{"formula": "C1 Ga2 La1 Os2", "sg": "#123", "xc": "GGA-PBEsol", "average volume per atom [Å³ per atom]": 15.8}
{"formula": "Rb2HfCl6", "case": "(10-11) film, about 12 Å thick ({111} on the underlying cubic axes), with Tl for the outermost Rb", "xc": "r²SCAN", "calculated lowest direct band-gap energy E_dir [eV]": 4.541}
{"formula": "S8 Ta5", "sg": "#12", "xc": "GGA-PBEsol", "formation enthalpy [eV/atom]": -1.06}
{"formula": "As1 Bi1 O5 Sr1", "sg": "#2", "case": "neutral Sr vacancy (V_Sr), simulation box of 32 atoms", "xc": "GGA-PBEsol", "total spin magnetic moment of the cell [μB]": 0.000, "max. atomic spin moment ms [μB]": 0.140}
{"formula": "In5 N2 P2 Sb1(100)", "sg": "#119", "case": "7.8 Å thin film", "xc": "GGA-PBEsol", "electron work function [eV]": 4.18}
{"formula": "Co2 Sb2 Sr1(101)", "sg": "#139", "case": "8.0 Å thin film", "xc": "HSE06", "calculated band gap Eg [eV]": 0.00}
{"formula": "As1 Ta9 Te17", "sg": "#8", "xc": "HSE06+D3(BJ)", "D(E) averaged from about 0.4 eV below to about 0.4 eV above EF [states/eV per atom]": 0.300}
{"formula": "Hg2 Mg1 S3(100)", "sg": "#36", "case": "18.4 Å thin film", "xc": "GGA-PBEsol", "calculated lowest direct band-gap energy E_dir [eV]": 1.146}
{"formula": "Pd1 Si2 Ti2", "sg": "#127", "xc": "PET-OMAD-S (machine-learned potential)", "modulus of rigidity (Hill average) [GPa]": 93.08, "E_VRH [GPa]": 232.3, "elastic constant C11 [GPa]": 279.7, "elastic constant C12 [GPa]": 109.3, "elastic constant C13 [GPa]": 103.8, "elastic constant C33 [GPa]": 205.6}
{"formula": "nordenskiöldine (CaB2SnO6)", "xc": "HSE06", "calculated largest energy gap near the Fermi level [eV]": 5.881, "calculated occupied-unoccupied gap [eV]": 5.881}
{"formula": "Cu1 Rh3", "sg": "#12", "case": "neutral Rh vacancy (V_Rh) (site 2 of 3), simulation box of 32 atoms", "xc": "HSE06", "D(E) averaged from about 0.4 eV below to about 0.4 eV above EF [states/eV per atom]": 0.852}
{"formula": "Mo1 Sb1 Ti2", "sg": "#123", "case": "Ti-site Ta (Ta_Ti), 1 in every 16 substituted", "xc": "AM05", "remark": "doubtful: it includes the strain energy of another functional's geometry", "substitution energy E_sub [eV]": 0.68}